Calculated properties

the reaction NH3* + F* → NH2* + HF* on Rh(111) precovered with 11.9 F per nm² (1.01 nm² cell) was studied in harmonic transition-state theory on r²SCAN+rVV10//rev-vdW-DF2 (remark: the same calculation in rev-vdW-DF2 missed its lab check on clean surfaces' barriers; an adsorbed state may be short-lived; the layer rearranges into a higher form than its reference, and a lower one may exist; the barrier may be too high, as the path starts above the reactants' lowest state; the saddle has no imaginary mode on a rigid slab; the slab's lower magnetic state isn't used), where its log10 of the backward rate constant in s⁻¹ (300 °C, per site at unit coverages) equals -0.8.